With r2SCAN+rVV10 with HSE06 band edges, we obtain for Fd-3m Lu2Ti2O7(100) on Ibam Ba2ZnBi2(010) a valence-band offset (film minus the substrate) of -4.08 eV and a conduction-band offset (film minus the substrate) of 0.164 eV.

Calculations on I-42d SiO2(101) with a P3_121 AlAsO4(0001) overlayer with r2SCAN+rVV10 with HSE06 band edges yield a valence-band offset (film minus the substrate) of -0.562 eV and a conduction-band offset (film minus the substrate) of -2.16 eV.

With r2SCAN+rVV10 with HSE06 band edges, we obtain for P63/mmc MoS2(0001) on Fd-3m Si(110), fit 3 a valence-band offset (film minus the substrate) of -0.158 eV and a conduction-band offset (film minus the substrate) of 0.173 eV.

Calculations on Pnma YScO3(100) with a Pm-3m RbCaF3(110) overlayer with r2SCAN+rVV10 with HSE06 band edges yield a valence-band offset (film minus the substrate) of -3.31 eV and a conduction-band offset (film minus the substrate) of -0.898 eV.